GGA-PBE predicts that CaAuAs [P63/mmc] has a theoretical highest occupied to lowest unoccupied eigenvalue gap of 0.000 eV. GGA-PBEsol predicts that neutral antisite titanium on the platinum sublattice (TiPt) in half-Heusler TiPtGe [F-43m] (simulation box of 48 atoms) has a theoretical highest occupied to lowest unoccupied eigenvalue gap of 0.000 eV.